| crystal | space group | case | method | remark | result | experiment |
|---|---|---|---|---|---|---|
| Y6Sc2O | Fm-3m | - | r2SCAN meta-GGA | - | density 4.334 g/cm³; mean distance to the nearest neighbour 2.647 Å; lattice constant a 9.932 Å; mean distance from the Sc site to its 12 nearest neighbours 3.513 Å | - |
| Rh₂CoNiAl₄ | P4/mmm | - | r2SCAN meta-GGA | - | density 7.231 g/cm³; mean distance to the nearest neighbour 2.505 Å; lattice constant a 4.149 Å; lattice constant c 5.755 Å; mean distance from the Rh site to its 8 nearest neighbours 2.566 Å | - |
| Cu₄Hf₂Te₅S | Cm | - | r2SCAN meta-GGA | - | density 7.361 g/cm³; mean distance to the nearest neighbour 2.538 Å; lattice constant b 4.029 Å; lattice constant c 7.269 Å; β of the conventional cell 98.48 °; mean distance from the Hf site to its 9 nearest neighbours 2.903 Å | - |
| WSSe | P3m1 | - | r²SCAN+D3(BJ) | - | density 8.486 g/cm³; mean distance to the nearest neighbour 2.462 Å; lattice constant a 3.234 Å; lattice constant c 19.11 Å; mean distance from the W site to its 6 nearest neighbours 2.469 Å | - |
| Ba2Y2O5 | P21/c | - | r2SCAN meta-GGA | doubtful: the cell's symmetry or starting geometry may have kept it from a lower structure | density 3.982 g/cm³ | - |
| Ti₄Te₅S₃ | Cm | - | r²SCAN+D3(BJ) | - | density 5.219 g/cm³; mean distance to the nearest neighbour 2.550 Å; lattice constant a 12.52 Å; lattice constant b 7.163 Å; lattice constant c 6.572 Å; β of the conventional cell 92.61 ° | - |
| Pb₃Ge₃S₂Se₄ | P3̄m1 | - | GGA-PBEsol | - | density 7.082 g/cm³; mean distance to the nearest neighbour 2.850 Å; lattice constant a 4.051 Å; lattice constant c 20.12 Å; mean distance from the Ge site to its 6 nearest neighbours 2.802 Å | - |
| GdAgGe | P6₃/mmc | - | GGA-PBEsol | - | density 8.919 g/cm³; mean distance to the nearest neighbour 2.758 Å; lattice constant a 4.432 Å; lattice constant c 7.391 Å; mean distance from the Ag site to its 3 nearest neighbours 2.559 Å | - |
| K₃MgZn₂Sb₃O₁₂ | C2 | - | GGA-PBEsol | - | density 3.470 g/cm³; mean distance to the nearest neighbour 2.018 Å; lattice constant a 18.27 Å; lattice constant b 7.919 Å; lattice constant c 5.785 Å; β of the conventional cell 108.4 ° | - |
| Hf₂V | C2/m | - | GGA-PBEsol | - | density 12.15 g/cm³; mean distance to the nearest neighbour 2.594 Å; lattice constant a 9.830 Å; lattice constant b 4.710 Å; lattice constant c 5.810 Å; β of the conventional cell 124.0 ° | - |
| CaMgNiGa₂ | P4/mmm | - | GGA-PBEsol | - | density 4.434 g/cm³; mean distance to the nearest neighbour 2.488 Å; lattice constant a 4.571 Å; lattice constant c 4.705 Å; mean distance from the Ni site to its 6 nearest neighbours 2.308 Å | - |
| Al₅InNP₃As₂ | Pm | - | r2SCAN meta-GGA | - | density 3.486 g/cm³; mean distance to the nearest neighbour 2.254 Å; lattice constant a 6.634 Å; lattice constant b 3.827 Å; lattice constant c 9.504 Å; β of the conventional cell 90.39 ° | - |
| ZnTe | - | - | r2SCAN meta-GGA | - | density 5.613 g/cm³; mean distance to the nearest neighbour 2.647 Å; lattice constant a 6.112 Å; shortest distance from Zn to another atom 2.647 Å | density 5.72 g/cm³ (zincblende, 300 K), a = 6.104 Å (300 K) |
| VPd₅Te | P4/mmm | - | r2SCAN meta-GGA | - | density 9.940 g/cm³; mean distance to the nearest neighbour 2.728 Å; lattice constant a 3.978 Å; lattice constant c 7.501 Å; mean distance from the V site to its 12 nearest neighbours 2.769 Å | - |
| Cd₂SnSTeSe | Cmcm | - | r2SCAN meta-GGA | - | density 6.407 g/cm³; mean distance to the nearest neighbour 2.831 Å; lattice constant a 5.855 Å; lattice constant b 17.64 Å; lattice constant c 5.841 Å; mean distance from the Cd site to its 6 nearest neighbours 2.926 Å | - |
| Pb3SrTa2O9 | P-3m1 | - | HSE06 hybrid DFT | - | density 8.548 g/cm³; mean distance to the nearest neighbour 2.118 Å; lattice constant a 5.822 Å; lattice constant c 8.041 Å | - |
| Ti5SnSi2 | I4/mcm | - | r2SCAN meta-GGA | - | density 5.180 g/cm³; mean distance to the nearest neighbour 2.592 Å; lattice constant a 6.668 Å; lattice constant c 11.95 Å; mean distance from the Sn site to its 10 nearest neighbours 2.843 Å | - |
| AlMo8 | I4/mmm | - | r2SCAN meta-GGA | - | density 9.455 g/cm³; mean distance to the nearest neighbour 2.688 Å; lattice constant a 9.424 Å; lattice constant c 3.143 Å; mean distance from the Al site to its 8 nearest neighbours 2.751 Å | - |
| LaZn2GeO | Cmcm | - | r2SCAN meta-GGA | - | density 6.944 g/cm³; mean distance to the nearest neighbour 2.301 Å; lattice constant a 3.931 Å; lattice constant b 11.19 Å; lattice constant c 7.789 Å; mean distance from the O site to its 2 nearest neighbours 2.049 Å | - |
| BaTa₇O₉ | P4/mmm | - | r2SCAN meta-GGA | - | density 11.80 g/cm³; mean distance to the nearest neighbour 2.144 Å; lattice constant a 4.191 Å; lattice constant c 12.40 Å; mean distance from the Ta site to its first shell of neighbours 2.102 Å | - |
| SrCaPt2O6 | C2/m | - | r2SCAN meta-GGA | - | density 8.536 g/cm³; mean distance to the nearest neighbour 2.101 Å; lattice constant a 10.07 Å; lattice constant b 3.175 Å; lattice constant c 14.94 Å; β of the conventional cell 90.09 ° | - |
| Hf₂Re₃Fe | R3̄m | - | GGA-PBEsol | - | density 16.73 g/cm³; mean distance to the nearest neighbour 2.720 Å; lattice constant a 5.146 Å; lattice constant c 12.61 Å; mean distance from the Re site to its 6 nearest neighbours 2.573 Å | - |
| NaYCo4O8 | F-43m | -2% biaxial strain in the (001) plane | r2SCAN meta-GGA | - | density 5.446 g/cm³; mean distance to the nearest neighbour 1.946 Å; shortest distance from Y to its first shell of neighbours 2.097 Å; longest distance from Y to its first shell of neighbours 2.097 Å; strain normal to the (001) plane 3.141 % | - |
| AlB2-type MnB₂ | - | - | r2SCAN meta-GGA | not the ground state | density 5.298 g/cm³; mean distance to the nearest neighbour 1.924 Å; lattice constant a 2.990 Å; lattice constant c 3.100 Å; mean distance from the Mn site to its 12 nearest neighbours 2.320 Å | density 5.3 g/cm³ (hexagonal, 298 K), a = 3.009, c = 3.037 Å (hexagonal) |